Within LAK on r2SCAN geometries, ZnTe (F-43m) with a substitutional lithium concentration of 1.1×10²¹ cm⁻³ (6.25% of the zinc sublattice) (periodic impurity array (q = 0), undoped r2SCAN+rVV10 latt. params., w/o SOC) (remark: not checked against measurements) is found to have an energy of the conduction valley at L relative to the band edge (undoped host) of 0.256 eV and a change on doping in the energy of the conduction valley at L relative to the band edge of -0.026 eV.

An In atom (bonded to 7 O; 2.66 Å from the defect) at interstitial H (charge +1; as a hydroxyl; nearest metals Ga at 2.4 Å, Ga at 2.5 Å, In at 2.6 Å, In at 2.6 Å and In at 2.7 Å) in amorphous indium-gallium oxide (1:1 In:Ga) was studied in HSE06 on r2SCAN geometries (remark: such values missed their lab check, which had only other elements; a learned potential made the glass; the sign means little, as η is near 1), where its quadrupole coupling C_Q of ¹¹⁵In equals -103 MHz.

the reaction Al(N(CH3)2)2(EtCp)* → Al(N(CH3)2)2* + (EtCp)* on Al/Ru-terminated RuAl(110) was studied in optB88-vdW//rev-vdW-DF2 (remark: the same calculation in rev-vdW-DF2 missed its lab check), where its energy of the transition state relative to the gas-phase reactant equals -3.22 eV.

A Zn atom (neighbours O at 2.00, 2.04, 2.10, 2.18 and 2.20 Å; nearest metal In at 3.09 Å) in amorphous multicomponent oxide with In, Ga and Zn cations in a mole ratio of 4:1:1 (defect-free, melt-quenched sample 6) was studied in r2SCAN (remark: not checked against measurements; a learned potential made the glass), where its initial-state Zn 1s binding-energy shift (relative to its element's mean in the defect-free film) equals -0.25 eV.

Within ωB97M-V/SMD//B3LYP-D4, Ge-Ge scission by OH⁻(aq) (Ge model cluster: Ge(GeH3)(OH)2-GeH3) (no additional explicit H2O molecules, 1 mol/L etchant, associative route) (remark: this method missed its lab check; with so few waters the separated reactants lie too high, so the etchant seems too reactive) is found to have an electronic energy of the reactant complex relative to the separated reactants of -55.9 kJ/mol, an electronic energy of the first transition state relative to the separated reactants (Ge-O forms and H transfer) of -30.7 kJ/mol, an electronic energy of the first intermediate relative to the separated reactants (adduct) of -54.5 kJ/mol, an electronic energy of the second transition state relative to the separated reactants (Ge-Ge breaks) of -33.4 kJ/mol, an electronic energy of the second intermediate relative to the separated reactants (with the bond broken and a new group on the center) of -38.7 kJ/mol and an electronic energy of the third transition state relative to the separated reactants (H transfer) of 6.6 kJ/mol.

An O atom (bonded to 1 In and 3 Zn; 1.96 Å from the defect) at interstitial H (charge +1; as a hydroxyl; nearest metals Zn at 2.3 Å, Zn at 2.5 Å, Zn at 2.5 Å, Zn at 2.5 Å and In at 2.6 Å) in amorphous indium-zinc oxide (1:3 In:Zn) was studied in r2SCAN (remark: such values missed their lab check; a learned potential made the glass), where its quadrupole coupling C_Q of ¹⁷O equals 0.96 MHz and its field-gradient asymmetry η equals 0.76.

Within rev-vdW-DF2, CH3CH(CH3)NH2 adsorbed on CoSi2(110) exposing both Co and Si atoms (remark: this method missed its lab check) is found to have an adsorption energy (negative if bound) of -1.28 eV and a formation energy (against CH4(g), NH3(g) and H2(g)) of 0.80 eV.

B on Al's site next to Li on Al's site in wurtzite AlN (P63mc) (charge 0, spin 1, about C1 symmetry, nucleus: Al with 4 N at 1.87 to 1.91 Å, 4.73 Å from the atom with the most spin) was studied in DD-PBE0 on HSE06 geometries (remark: the isotropic part lacks core polarization), where its isotropic ²⁷Al hyperfine coupling a equals -12.8 MHz and its axial ²⁷Al hyperfine coupling b (A∥ = a + 2b) equals 0.53 MHz.

Within r2SCAN, Si diffusion along the Σ5 (210)[001] symmetric tilt grain boundary in bcc W (remark: this method missed its lab check) is found to have an energy of the substitutional Si above the most stable state of Si there of 0.00 eV and an energy of the Si interstitial or interstitialcy above the most stable state of Si there of 2.03 eV.

Cd_{Nb} in B-niobia (C2/c) was studied in HSE06, where its distance from the Cd atom to its nearest neighbour, O (charge -3) equals 2.13 Å and its displacement of the Cd atom from the lattice site (charge -3) equals 0.08 Å.

Within HSE06, the N_{O}-N_{O} associate in monoclinic zirconium oxide (P2_1/c) (charge -1, spin 1/2, on the O site with 4 Zr at a mean 2.21 Å and the O site with 4 Zr at a mean 2.21 Å, about Ci symmetry, nucleus: Zr with 6 O at 2.05 to 2.30 Å and 1 N at 2.18 Å, 2.18 Å from the atom with the most spin, mean of 2 alike) (remark: this charge is never the stable one) is found to have a net f spin on the atom (in its PAW sphere) of 0.001 electrons.

the gas-phase dissociation RhCp(NCMe)⁻ → Rh(NCMe)⁻ + Cp (NCMe: acetonitrile) was studied in ωB97M-V//ωB97X-D3(BJ) (remark: not checked against measurements; the ion may have a lower form; a ground state's spin is unsure; spin-contaminated), where its dissociation energy at 0 K equals 4.01 eV.